atomic oxygen incorporated interstitially just below the Si-terminated (011) facet of PtSi, axes b < a < c, the most weakly bound atom of an adsorbed layer of 5.1 O atoms/nm² (4 per cell), with the others left on the surface, most stable site 2.37 to 4.73 Å deep by BEEF-vdW on rescaled rev-vdW-DF2 geometries (remark: the same calculation in rev-vdW-DF2 missed its lab check on pure metals; the layer reconstructs the surface, and other reconstructions may be lower; a host atom moved far off its site) => energy relative to the O adatom 2.93 eV
Co/Si-terminated CoSi2(110) with O in a subsurface interstitial position, the most weakly bound atom of an adsorbed layer of 9.9 O atoms/nm² (8 per cell), with the others left on the surface, most stable site 2.15 to 4.3 Å deep by r2SCAN+rVV10 on rescaled rev-vdW-DF2 geometries (remark: the same calculation in rev-vdW-DF2 missed its lab check on pure metals) => energy relative to the O adatom 2.72 eV
atomic oxygen incorporated interstitially just below the Al-terminated (100) facet of NiAl, the most weakly bound atom of an adsorbed layer of 10.6 O atoms/nm² (7 per cell), with the others left on the surface, most stable site up to 2.15 Å deep by rev-vdW-DF2 (remark: this method missed its lab check on pure metals; the layer reconstructs the surface, and other reconstructions may be lower; a whole plane shifted sideways, so it may depend on the slab's size; metastable, as a structure with a displaced host atom lies lower; reference state: metastable, as a structure with a displaced host atom lies lower) => energy relative to the O adatom 1.39 eV